[r²SCAN+rVV10] Ca4S3 [R-3m]: density = 2.37 g/cm³, energy above competing phases = 43 meV/atom, cohesive energy = 4.67 eV/atom, states at Fermi level = 0.18 per eV per atom
[r²SCAN+U] Li3CrV2O6 [C2/m]: density = 4.22 g/cm³, energy above competing phases = 2 meV/atom
[r2SCAN meta-GGA] Tb2Fe17C2 [C2/m]: density = 7.94 g/cm³, energy above competing phases = 50 meV/atom, states at Fermi level = 0.48 per eV per atom
[r2SCAN meta-GGA] SnP4O12 [Pbcn]: density = 3.02 g/cm³, energy above competing phases = 19 meV/atom, cohesive energy = 5.16 eV/atom
[r2SCAN meta-GGA] InHf3N2 [P-6m2]: density = 12.55 g/cm³, energy above competing phases = 70 meV/atom, cohesive energy = 6.56 eV/atom, states at Fermi level = 0.48 per eV per atom
[r2SCAN meta-GGA] SrSb3 [C2/m]: density = 5.70 g/cm³, energy above competing phases = -2 meV/atom, cohesive energy = 2.97 eV/atom, states at Fermi level = 0.14 per eV per atom
[r2SCAN meta-GGA] DyZr3Ir2 [Fd-3m]: density = 10.62 g/cm³, energy above competing phases = 165 meV/atom, states at Fermi level = 0.97 per eV per atom
[r2SCAN meta-GGA] ScMg2Ge2 [P-3m1]: density = 3.74 g/cm³, energy above competing phases = 118 meV/atom, cohesive energy = 3.49 eV/atom, states at Fermi level = 0.36 per eV per atom
[r2SCAN meta-GGA] InAsTe3 [R3m]: density = 5.61 g/cm³, energy above competing phases = 61 meV/atom, cohesive energy = 2.58 eV/atom
[r2SCAN meta-GGA] Sr2Al3Ge [P-6m2]: density = 3.38 g/cm³, energy above competing phases = 56 meV/atom, cohesive energy = 3.44 eV/atom, states at Fermi level = 0.43 per eV per atom
[r²SCAN+rVV10] Mo12NiSi3 [Pmmm]: density = 9.31 g/cm³, energy above competing phases = 19 meV/atom, cohesive energy = 5.96 eV/atom, states at Fermi level = 0.45 per eV per atom
[r2SCAN meta-GGA] Y2B4C [Immm]: density = 4.75 g/cm³, energy above competing phases = -6 meV/atom, cohesive energy = 6.45 eV/atom, states at Fermi level = 0.22 per eV per atom
[r2SCAN meta-GGA] RhSbTe [P213]: density = 8.73 g/cm³, energy above competing phases = -59 meV/atom, cohesive energy = 3.97 eV/atom; vs expt.: RhSbTe (pyrite type): density = 8.96 g/cm³ (298 K, X-ray density)
[r2SCAN meta-GGA] InGaO2 [R-3m]: density = 7.12 g/cm³, energy above competing phases = 49 meV/atom, cohesive energy = 4.37 eV/atom, states at Fermi level = 0.02 per eV per atom
[r2SCAN meta-GGA] LaBiO2I2 [P4mm]: density = 6.58 g/cm³, energy above competing phases = 20 meV/atom, cohesive energy = 4.44 eV/atom
[r2SCAN meta-GGA] YBO3 [Cmcm]: density = 4.50 g/cm³, energy above competing phases = -80 meV/atom, cohesive energy = 7.11 eV/atom